First-principles data

| compound | case | functional | remark | result |
|---|---|---|---|---|
| amorphous phase of In-Ga-Zn-O with 4:1:1 cation stoichiometry | In atom (bonded to 5 O; 3.75 Å from the defect) at interstitial H (charge -1; as H on metal; nearest metals In at 1.9 Å, In at 2.0 Å, Ga at 2.8 Å, In at 3.0 Å and In at 3.1 Å) | HSE06 on r2SCAN geometries | such values missed their lab check, which had only other elements; a learned potential made the glass; usually not the lowest form at this charge | C_Q(¹¹⁵In) 302 MHz |
| TiSi(210) surface reaction TiI3* → TiI2* + I* (Si-terminated slab, cell edges b < c < a) | - | optB88-vdW//rev-vdW-DF2 | this method puts whole depositions too far uphill | reaction energy at infinite separation of the adsorbed species 0.56 eV |
| hafnon (HfSiO4) | Y at the Hf position (Y_Hf), charge state -1 | DFT-r2SCAN | such values missed their lab check | average change in oxygen 1s binding energy from its perfect-crystal value for 4 atoms 2.2 Å from the defect center (initial-state approximation) -0.76 eV; average change in oxygen 1s binding energy from its perfect-crystal value for 4 atoms 2.4 Å from the defect center (initial-state approximation) -0.64 eV |
| the reaction Cu(acac)2* → Cu(acac)* + acac* on Al-terminated θ-CuAl2(001) precovered with 2.7 C2H5 per nm² | 1.83 nm² cell, acac: acetylacetonate | harmonic transition-state theory on r2SCAN+rVV10//rev-vdW-DF2 | the same calculation in rev-vdW-DF2 missed its lab check on clean surfaces' barriers; the surface itself rearranges; a bond is so stretched that an adsorbate may be little more than its pieces; it may split as it lands; the saddle has no imaginary mode on a rigid slab; may be too fast, as any rise to the separated fragments isn't counted | log₁₀ of the forward rate constant kf (s⁻¹) at 200 °C 6.6; log₁₀ of the forward rate constant kf (s⁻¹) at 300 °C 7.6; log₁₀ of the forward rate constant kf (s⁻¹) at 400 °C 8.3 |
| amorphous InGaZnO4 of low density (4.75 g/cm³) | O atom (bonded to 1 In and 2 Ga; 3.51 Å from the defect) at interstitial H (charge +1; as a hydroxyl; nearest metals Ga at 2.4 Å, Zn at 2.6 Å, Ga at 3.2 Å, In at 3.2 Å and Ga at 3.4 Å) | DFT-r2SCAN | such values missed their lab check; a learned potential made the glass; includes a lasting rearrangement of the glass | ¹⁷O quadrupolar coupling constant C_Q 4.87 MHz; asymmetry parameter of the nuclear quadrupole interaction 0.42 |
| CoCp(CO)2 adsorbed on Mo(110), with half a layer of O in threefold hollows (2×1) | coverage 0.89 per nm², intact | rev-vdW-DF2 | - | shortest interfacial C-Mo bond, adsorbate C to substrate Mo 2.20 Å |
| otherwise saturated Cl/Si(001)-(2×1) surface | reaction Si3H8(g) → Si2H5* + SiH3* (dissociative adsorption) at the two atoms of one dimer (bare Si and bare Si), slab area 2.36 nm² per cell | transition-state theory on RPBE//r2SCAN+rVV10 | r2SCAN+rVV10 missed its lab check on barriers | log10 of the number of barrier crossings per second per free site from the gas at 1 Torr and 400 °C -8.9; log10 of the number of barrier crossings per second per free site from the gas at 1 Torr and 600 °C -6.9; log10 of the number of barrier crossings per second per free site from the gas at 1 Torr and 800 °C -5.6; log10 of the number of barrier crossings per second per free site from the gas at 1 Torr and 1000 °C -4.6 |
| gas-phase ion-pair formation e⁻ + Ti(SiH3)(OMe)3 → Ti(OMe)3⁺ + SiH3⁻ + e⁻ | - | B2GP-PLYP-D3(BJ)//ωB97X-D3(BJ) | not checked against measurements | thermochemical threshold at 0 K 7.37 eV |